Calculated properties

At the HSE06 hybrid DFT level, the (110) surface of CaSn2S5 (space group P-1) (7.7 Å film) shows an avg. NN distance r_NN of 2.468 Å, a film thickness (nucleus to nucleus) of 6.748 Å and a shortest interatomic distance of 2.306 Å.
At the r2SCAN+D3(BJ) level, a freestanding sheet of BiSbS3 (space group C2/m, No. 12) (1L) shows an EA of 4.73 eV.
At the HSE06 hybrid DFT level, a slab cut parallel to the (100) plane of MgY2S3 (roughly 8 Å in thickness, a {110} face of the cubic parent, outermost yttrium substituted with lanthanum) shows a work function φ of 2.16 eV.
At the DFT-LDA level, the (11-20) Sc2SnN surface (space group P63/mmc, No. 194) (4.9-Å-thick slab) (remark: doubtful: it includes the strain energy of another functional's geometry) shows a surface formation energy of 1.74 J m⁻².
According to r2SCAN meta-GGA, the (110) surface of LaY2Cu (space group P4/mmm) (7.4 Å film) has a surface formation energy of 0.93 J m⁻².
At the r2SCAN meta-GGA level, the Li_i^{0} defect in LiZnBO3 (space group P-1, No. 2) (simulation box of 48 atoms) shows a computed largest spacing between adjacent energy levels near the Fermi level of 3.923 eV and a computed energy separation between the highest filled and lowest empty states of 0.000 eV.
At the DFT-LDA level, the (001) surface of Pt4Ag (space group C2/m) (17.9 Å film) (remark: doubtful: it includes the strain energy of another functional's geometry) shows a surface formation energy of 2.48 J m⁻².
According to r2SCAN+SOC, the (110) Ti2MoPd surface (space group Fm-3m, No. 225) (8.8-Å-thick slab) has a density of states within about 0.2 eV of the Fermi energy of 0.743 states/eV per atom.
At the r2SCAN meta-GGA level, the La_Ba defect in Ba2PbB6O12 (space group R-3, No. 148) (1 out of 4) shows a total spin magnetic moment of the cell of 1 Bohr magnetons and a max. atomic spin moment m_s of 0.188 Bohr magnetons.
At the r2SCAN meta-GGA level, the (100) V2Sn surface (space group I4/mmm, No. 139) (6.5-Å-thick slab) shows a computed electronic band gap of 0.00 eV.
According to HSE06 hybrid DFT, the (010) Cs2SrZn2Se4 surface (space group C2/m, No. 12) (4.2-Å-thick slab) has a surface formation energy of 0.34 J m⁻².
According to LAK, Pb7GaSn (space group P312, No. 149) has a computed electronic band gap of 0.00 eV.
According to vdW-DF, MgMoIr2 (space group P4/mmm) has a density of states within about 0.4 eV of the Fermi energy of 0.584 states/eV per atom.
According to r2SCAN meta-GGA, Ni substituting for Pd in PdPbF6 (space group R-3m) (1 in 4) (remark: doubtful) has a computed largest spacing between adjacent energy levels near the Fermi level of 1.444 eV and a computed energy separation between the highest filled and lowest empty states of 1.444 eV.
At the r2SCAN+SOC level, the (100) IrPt surface (space group P4/nmm, No. 129) (9.6-Å-thick slab) shows a computed electronic band gap of 0.00 eV.
According to DFT (PBEsol), a slab cut parallel to the (10-10) plane of Hf2Si (~12 Å thick, outermost Hf replaced by Zr) has a work function φ of 3.77 eV.
At the mBEEF level, Ba2BiNbO6 (space group C2/m) (remark: doubtful) shows a hole conductivity effective mass (directional harmonic mean) of 0.374 m0.
At the HSE06 hybrid DFT level, Tl2RuCl2Br4 (space group C2/m, No. 12) (remark: doubtful: it includes the strain energy of another functional's geometry) shows a ΔE_f of -0.80 eV per atom.
According to GW (G₀W₀@HSE06), Ga2SiO5 (space group Cmcm, No. 63) has a computed electronic band gap of 6.18 eV.
According to DFT (PBEsol), the (11-20) BeZn4S3Te2 surface (space group R3m, No. 160) (7.9-Å-thick slab) has an ionization energy of 5.39 eV.
According to PET-OMAD-S (machine-learned potential), InGa4NAs4 (space group Cm, No. 8) has a θ_D from elastic constants of 317.4 K.
At the HSE06@PBE level, the (100) surface of InAlPAs (space group Pmn21) (10.2 Å film) shows an EA of 4.00 eV.
According to HSE06 hybrid DFT, HfGaAl (space group P4/nmm, No. 129) has a computed electronic band gap of 0.00 eV.
At the DFT (PBEsol) level, the Ag_Si defect in wurtzite-derived BeSiN2 (1 out of 8) (remark: doubtful: the cell isn't fully relaxed) shows a total spin magnetic moment of the cell of 3 Bohr magnetons and a max. atomic spin moment m_s of 0.536 Bohr magnetons.
According to mBEEF, the (10-10) surface of NiPtBi2 (space group P-3m1) (11.1 Å film) has a work function φ of 4.35 eV.
According to MS-PBEl, Ga14Se7Bi2Te12 (space group P1, No. 1) (pair in the middle configuration) (remark: doubtful: it includes the strain energy of another functional's geometry) has a pairwise interaction energy ΔE_int (positive = repulsive) of -0.067 eV.
According to r2SCAN meta-GGA, Cr3Si-type Ta3Pt has a lattice parameter a of 5.164 Å.
According to DFT (PBEsol), TaNbW6 (space group Imm2, No. 44) has a density of states within about 0.2 eV of the Fermi energy of 0.356 states/eV per atom.
At the r2SCAN+rVV10 level, W substituting for Se in β-InSe (space group P63/mmc) (1 in 16) shows a total spin magnetic moment of the cell of 2 Bohr magnetons and a max. atomic spin moment m_s of 1.457 Bohr magnetons.
According to r2SCAN+SOC, the v_Y^{0} defect (next to 8 Pt, 2 Sc and 4 Y) in Y5ScPt6 (space group C2/m, No. 12) (24-atom supercell, referenced to the pure elements) (remark: doubtful: it includes the strain energy of another functional's geometry) has an E_form of 2.17 eV.
According to v2-sregTM, a neutral Mo vacancy (site 1 of 3) in TiMo6CrN8 (space group P-1) (32-atom cell) has a density of states within about 0.4 eV of the Fermi energy of 0.394 states/eV per atom, a spin polarisation near the Fermi level of -11.96 %, a total spin magnetic moment of the cell of 3.956 Bohr magnetons and a max. atomic spin moment m_s of 2.245 Bohr magnetons.
At the r2SCAN meta-GGA level, the (001) Ca3RhCu surface (space group Pmmn, No. 59) (6.5-Å-thick slab) shows an avg. NN distance r_NN of 2.717 Å, a film thickness (nucleus to nucleus) of 4.569 Å and a shortest interatomic distance of 2.453 Å.